compound & symmetry & system & method & remark & result \\
\hline
Hf on Ti's site in amorphous Ti47N33O20 & - & mean over sites & RPBE on r2SCAN geometries & not checked against measurements; a learned potential made the glass & substitution energy (against bulk Hf and bulk Ti) 0.31 eV \\
InAl3As4 & P-43m & Co(Al), an ordered alloy, in the growth that favours it most, with chemical potentials relative to the elements of -0.17 eV for Co and -0.91 eV for Al & r2SCAN with HSE06 band edges & not checked against measurements & formation energy with Fermi level at valence band top (charge +2) 1.74 eV; formation energy with Fermi level at valence band top (charge +1) 1.33 eV; formation energy with Fermi level at valence band top (charge 0) 1.57 eV; formation energy with Fermi level at valence band top (charge -1) 2.11 eV; formation energy with Fermi level at valence band top (charge -2) 4.20 eV; formation energy with Fermi level in mid gap 1.03 eV \\
hafnia & Pca21 & nearest-neighbor Ti(Hf)–N(O) pair, charge +3, at a 3-fold site of O, C1 symmetry & PBEsol at r2SCAN's lattice & the structure may be metastable in r2SCAN & mean distance from N to 2 O neighbours (for the defect's N) 1.439 Å \\
an O vacancy with added H near the interface of amorphous SiO2 on β-Ga2O3(-201) & - & 1.0 Å into the β-Ga2O3 from interface 1 & r2SCAN & one site in one model; the passivant doesn't stay bonded at the defect; an unsure charge correction; its depth differs with its charge; not checked against measurements & binding energy (positive if bound) relative to interstitial H 5.9 Å into the amorphous SiO2 (Fermi level at the VBM of β-Ga2O3) 0.51 eV; binding energy (positive if bound) relative to interstitial H 5.9 Å into the amorphous SiO2 (Fermi level at mid-gap of β-Ga2O3) 0.51 eV \\
polar orthorhombic (Pca21) HfO2 with Sc on 6.25% of the cation sites and V on 6.25% of the cation sites & - & stress-free, one quasi-random Hf28Sc2V2O64 cell, uniform polarization reversal through the tetragonal structure & r2SCAN & the same calculation in r2SCAN+rVV10 missed its lab check; the tetragonal structure is distorted; real films switch at far lower fields & intrinsic coercive field from the path's steepest slope (forward) 11.4 MV/cm; intrinsic coercive field from the path's steepest slope (backward) 10.6 MV/cm \\
α-cristobalite SiO2(101) with 4.9 ≡Si-OH per nm² (one OH per surface Si bearing it) & - & etch step (*O)3SiF + HF(g) + HF(g) → (*O)2SiF2 + *OH + HF(g) (HF breaking the Si-O back bond, with a second HF as the proton's relay), 1.63 nm² cell & RPBE//r2SCAN+rVV10 & not checked against measurements & co-adsorption energy of both molecules before reaction (negative if bound) -0.70 eV; reaction energy (from the separated reactants to the separated products) 0.72 eV; reaction energy (from the separated reactants to the separated products, at the best site found) -0.07 eV; reaction energy (from the separated reactants to the adsorbed products, before desorption) 0.61 eV \\
regular Al-O bond near the interface of amorphous Al2O3 on monolayer WSe2 & - & 1.8 Å into the amorphous Al2O3 from interface 1, total charge 0, reaction: among the atoms of Al-O + HF, a step that breaks Al-O and O-H and forms Al-F and O-H & HISS & one path at one site in one model; a more direct path may be much lower; an end point may not be fully relaxed; may include a change elsewhere in the stack; not checked against measurements & energy of the transition state relative to the neutral site alone and HF in the gas -0.55 eV \\
rhombohedral LaAlO3 & R-3c & interstitial Br, in the lowest form on its migration path & HSE06 & rough, as the host's stress is far from linear; a rival form or path lies close; not checked against measurements & lowest principal value of the elastic dipole (positive if it expands the crystal) (charge -1, Fermi level at the valence band top) 23.5 eV; middle principal value of the elastic dipole (positive if it expands the crystal) (charge -1, Fermi level at the valence band top) 51.4 eV; highest principal value of the elastic dipole (positive if it expands the crystal) (charge -1, Fermi level at the valence band top) 54.2 eV \\
reaction TiI4* + Al* → TiI3* + AlI* on Al-terminated γ-TiAl(110) precovered with 17.5 Al per nm² & - & 1.37 nm² cell & harmonic transition-state theory on rev-vdW-DF2 & this method missed its lab check on clean surfaces' barriers; an adsorbed state may be short-lived; it may split as it lands; may be too fast, as any rise to the separated fragments isn't counted & log10 of the forward rate constant in s⁻¹ (200 °C, per site at unit coverages) 10.4; log10 of the forward rate constant in s⁻¹ (300 °C, per site at unit coverages) 10.8; log10 of the forward rate constant in s⁻¹ (400 °C, per site at unit coverages) 11.0 \\
theta-aluminum oxide & C2/m & nearest-neighbor Mg(Al)–Ga(Al) pair, charge +1, spin 1, on the Al site with 4 O at a mean 1.77 Å and the Al site with 6 O at a mean 1.93 Å, about C1 symmetry, nucleus: O with 3 Al at 1.77 to 1.87 Å, 2.63 Å from the atom with the most spin & PBEsol on HSE06 geometries & - & isotropic ¹⁷O hyperfine coupling a -3.46 MHz; axial ¹⁷O hyperfine coupling b (A∥ = a + 2b) -6.08 MHz; quadrupole coupling eQVzz/h of ¹⁷O 2.90 MHz; net spin on the atom (in its Voronoi cell) 0.076 electrons \\
C & Fd-3m & Mg on C's site next to O on C's site, charge -2, Cs symmetry & PBEsol at r2SCAN's lattice & - & mean distance from O to 2 C neighbours (for the defect's O) 1.378 Å \\
P atom inserted into amorphous TaC & - & relaxed from the largest voids, mean over sites & r2SCAN & not checked against measurements; a learned potential made the glass; the glass settled further at some sites & solution energy (against bulk P) 0.05 eV \\
Si0.5Ge0.5(100)-(2×1), with one Cl on each dimer atom & - & one impact of a neutral 50 eV Ar atom, incident along the normal, aimed at a point 0.1 Å from the highest Si atom, on a line that passes 0.64 Å from Cl 1.9 Å above the top and 0.10 Å from Si at the top, slab at 0 K, depths below the host's highest atom, negative above it & r2SCAN molecular dynamics & the slab is thin for this impact; one trajectory, not a mean & depth of the projectile (at 34.1 fs) -2.09 Å; depth of the projectile (at 58.4 fs) -1.33 Å; depth of the projectile (at 92.4 fs) -1.30 Å; depth of the projectile (at 174.7 fs) -2.69 Å; depth of the projectile (at 221.2 fs) -3.72 Å \\
thermal ALD of Ir on Ir(100) from Ir(cod)Cp, then H2 & - & doses: 10 Pa for 2 s then 100 Pa for 10 s, with 5 s purges, cod: 1,5-cyclooctadiene & a mean-field microkinetic model on RPBE//rev-vdW-DF2 (worse than guessing on published processes) & this model missed its lab check; the model has no sink for the precursor's carbon, so any that stays limits growth; no growth of Ir; that may be false, as this functional puts deposition too far uphill & net Ir growth per cycle (100 °C) 0.00 atoms/nm²; net Ir growth per cycle (200 °C) 0.0053 atoms/nm²; net Ir growth per cycle (300 °C) 0.011 atoms/nm²; net Ir growth per cycle (400 °C) 0.022 atoms/nm² \\
w-aluminum nitride & - & nearest-neighbor V(Al)–Ge(Al) pair, charge 0, spin 1, about C1 symmetry, nucleus: Al with 4 N at 1.87 to 1.89 Å, 1.87 Å from the atom with the most spin, the lower in isotropic coupling's size of 2 such & r2SCAN on HSE06 geometries & the isotropic part lacks core polarization & isotropic ²⁷Al hyperfine coupling a -13.8 MHz; axial ²⁷Al hyperfine coupling b (A∥ = a + 2b) 0.50 MHz \\
HZO & Pc & nearest-neighbor Ti(Hf)–C(O) pair, polar orthorhombic phase, Hf and Zr in alternate (001) planes, charge +1, spin 1/2, on the O site with 2 Hf and 1 Zr at a mean 2.11 Å, about C1 symmetry, nucleus: O with 2 Hf at 2.12 to 2.24 Å and 2 Zr at 2.15 to 2.24 Å, 4.75 Å from the atom with the most spin & HSE06 & this charge is never the stable one & net p spin on the atom (in its PAW sphere) 0.006 electrons \\
a bilayer of GaSe-type GaInS2 (S-Ga-In-S from the bottom) in AbbA AbbA stacking & - & sites lettered from the bottom, anions in capitals & HSE06-D3(BJ) on r2SCAN+rVV10 geometries & not checked against measurements & electrostatic potential step (vacuum above minus below) -812.1 mV \\
pristine tungsten (110) substrate & - & surface W atom (bonded to 10 W, and to P of the adsorbate; level with the adsorbate-free surface's top heavy atom; one of 3 alike) beside reacted PCl3 (split into P (on W) and 3 × Cl (on W)), coverage 0.88 per nm² & r2SCAN ΔSCF on r2SCAN+rVV10 geometries & its lab check passed, but had no case like this; other products may be lower & core-level W 4f7/2 binding energy (from the Fermi level, calibrated to one measured line) 31.23 eV; core-level W 4f7/2 binding-energy shift (relative to the substrate's own line) -0.16 eV; initial-state part of the W 4f7/2 shift (relative to the substrate's own line) -0.11 eV; final-state (screening) part of the W 4f7/2 shift (relative to the substrate's own line) -0.05 eV \\
gaseous SiMe3(NH2) & - & name: aminotrimethylsilane & G0W0@ωB97X-D3(BJ)//ωB97X-D3(BJ) & not checked against measurements & binding energy of occupied level 11 (counted from the highest, with levels of like energy grouped) 22.0 eV; binding energy of occupied level 12 (counted from the highest, with levels of like energy grouped) 22.8 eV; binding energy of occupied level 13 (counted from the highest, with levels of like energy grouped) 26.5 eV \\
SiHCl3* dissociation into SiCl3* and H* on Si-terminated NbSi2(10-12) with 6.5 preadsorbed Br atoms per nm² & - & 1.53 nm² cell & r2SCAN+rVV10//rev-vdW-DF2 & the same calculation in rev-vdW-DF2 missed its lab check on clean surfaces' barriers; the barrier may be too high, as the path starts above the reactants' lowest state; the surface itself rearranges; the layer rearranges into a higher form than its reference, and a lower one may exist; the clean surface's value is doubtful & energy of the transition state less that on the clean surface, both relative to the gas 1.34 eV \\
reactant complex (RC) of the gas-phase abstraction reaction Sb(N(CH3)2)3 + NH2 → Sb(CH3NCH2)(N(CH3)2)2 + NH3 & - & doublet & PW6B95-D3(BJ)//ωB97X-D3(BJ) & not checked against measurements & enthalpy at 298 K relative to the separated reactants -77.3 kJ/mol \\
rutile titania & - & nearest-neighbor Mg(Ti)–F(O) pair, charge -1 & r2SCAN & - & Bader charge of O (one atom 2.1 Å from the defect's centre) -1.19 e; Bader charge of O (mean over 2 atoms 2.3 Å from the defect's centre) -1.17 e; Bader charge of O (one atom 2.4 Å from the defect's centre) -1.18 e; Bader charge of Ti (one atom 2.4 Å from the defect's centre) 2.33 e; Bader charge of Ti (one atom 2.9 Å from the defect's centre) 2.33 e; Bader charge of O (mean over 5 atoms 3.0 Å from the defect's centre) -1.18 e \\
initially bare m-WO3(001) after substitution of 1.8 O/nm² by 2 Br per O removed & - & removal of one surface atom as WO2Br2(g), 1.08 nm² cell & r2SCAN+rVV10 & not checked against measurements; an upper bound & removal energy (at the easiest site found, with any ligands taken from the surface) 3.70 eV \\
β-gallium(III) oxide & C2/m & As(i), charge +5, no free-carrier scattering, 1e20 defects/cm³ & r2SCAN + T-matrix and Boltzmann transport & this method missed its lab check on dopants that give free carriers; the defect's scattering is probably a little low; the longest shear waves are probably too slow & mean phonon-defect scattering rate (1 THz) 2.4 ns⁻¹ \\